Simulation summary

intermetallic TiMo3 (Fm-3m, #225); r2SCAN+SOC; density of states within about 0.4 eV of the Fermi level 0.792 states/eV per atom
intermetallic Sr7Ag3 (P63mc, #186), substitutional In impurity at the Ag site (InAg), 1 out of 12; r2SCAN; density of states within about 0.4 eV of the Fermi level 0.864 states/eV per atom
Hf4SSe5Te2 (P3m1, #156); SCAN; density of states within about 0.4 eV of the Fermi level 0.187 states/eV per atom
VMo3S7Te (Pm, #6); LDA; density of states within about 0.4 eV of the Fermi level 0.382 states/eV per atom